{"formula": "ordered Ba1.5Ca0.5GeO4", "sg": "P-3m1, No. 164", "case": "hole-type charge carriers", "xc": "HSE06 + SOC", "remark": "The holes are so heavy that they may hop rather than move in bands, which the calculation assumes", "thermopower S with 1e+18 carriers/cm³ at 900 K [μV K⁻¹]": 910, "thermopower S with 1e+19 carriers/cm³ at 900 K [μV K⁻¹]": 711, "thermopower S with 1e+20 carriers/cm³ at 900 K [μV K⁻¹]": 513, "thermopower S with 1e+21 carriers/cm³ at 900 K [μV K⁻¹]": 318}
{"formula": "CaB2O(OH)6·2H2O", "sg": "P-1", "case": "electrons", "xc": "HSE06 + SOC", "thermopower S with 1e+18 carriers/cm³ at 900 K [μV K⁻¹]": -561, "thermopower S with 1e+19 carriers/cm³ at 900 K [μV K⁻¹]": -364, "thermopower S with 1e+20 carriers/cm³ at 900 K [μV K⁻¹]": -178}
{"formula": "NbLi5O5", "sg": "C2/m, No. 12", "case": "hole-type charge carriers", "xc": "HSE06 + SOC", "thermopower S with 1e+18 carriers/cm³ at 900 K [μV K⁻¹]": 851, "thermopower S with 1e+19 carriers/cm³ at 900 K [μV K⁻¹]": 653, "thermopower S with 1e+20 carriers/cm³ at 900 K [μV K⁻¹]": 455, "thermopower S with 1e+21 carriers/cm³ at 900 K [μV K⁻¹]": 260}
{"formula": "Mg2PO4Cl", "sg": "Pna21, No. 33", "case": "conduction electrons", "xc": "HSE06 + SOC", "thermopower S with 1e+18 carriers/cm³ at 900 K [μV K⁻¹]": -527, "thermopower S with 1e+19 carriers/cm³ at 900 K [μV K⁻¹]": -331, "thermopower S with 1e+20 carriers/cm³ at 900 K [μV K⁻¹]": -150}
{"formula": "MgSnAsP", "sg": "Cc", "case": "holes", "xc": "HSE06 + SOC", "thermopower S with 1e+18 carriers/cm³ at 900 K [μV K⁻¹]": 678, "thermopower S with 1e+19 carriers/cm³ at 900 K [μV K⁻¹]": 481, "thermopower S with 1e+20 carriers/cm³ at 900 K [μV K⁻¹]": 292, "thermopower S with 1e+21 carriers/cm³ at 900 K [μV K⁻¹]": 135}
{"formula": "NaCl-type GaN", "case": "hole-type charge carriers", "xc": "HSE06 + SOC", "thermopower S with 1e+18 carriers/cm³ at 900 K [μV K⁻¹]": 858, "thermopower S with 1e+19 carriers/cm³ at 900 K [μV K⁻¹]": 660, "thermopower S with 1e+20 carriers/cm³ at 900 K [μV K⁻¹]": 462, "thermopower S with 1e+21 carriers/cm³ at 900 K [μV K⁻¹]": 266}
{"formula": "Zn(NO3)2", "sg": "R-3", "case": "holes", "xc": "HSE06 + SOC", "remark": "The holes are so heavy that they may hop rather than move in bands, which the calculation assumes", "thermopower S with 1e+18 carriers/cm³ at 900 K [μV K⁻¹]": 839, "thermopower S with 1e+19 carriers/cm³ at 900 K [μV K⁻¹]": 641, "thermopower S with 1e+20 carriers/cm³ at 900 K [μV K⁻¹]": 442, "thermopower S with 1e+21 carriers/cm³ at 900 K [μV K⁻¹]": 242}
{"formula": "Se", "sg": "C2221, No. 20", "case": "hole-type charge carriers", "xc": "r2SCAN + SOC", "thermopower S with 1e+18 carriers/cm³ at 900 K [μV K⁻¹]": 774, "thermopower S with 1e+19 carriers/cm³ at 900 K [μV K⁻¹]": 582, "thermopower S with 1e+20 carriers/cm³ at 900 K [μV K⁻¹]": 386, "thermopower S with 1e+21 carriers/cm³ at 900 K [μV K⁻¹]": 202}